Within GGA-PBEsol, CuHoAs₂ (space group P4/nmm) is found to have a density of states within about 0.2 eV of the Fermi energy of 1.416 states/eV per atom, a degree of spin polarisation around EF of -78.13 % and a largest local magnetic moment (spin contribution) of 3.693 μ_B.